Q: What does DFT-r2SCAN give for YSc2InN4 (Cm)?
A: The S-wave velocity of the polycrystalline material is 4.572 km s⁻¹ and the Debye temperature from elastic constants is 648.6 K.

Q: What does DFT-PBEsol give for MnNi5Cu6 (Immm)?
A: The net magnetization is 0.39 μB/atom.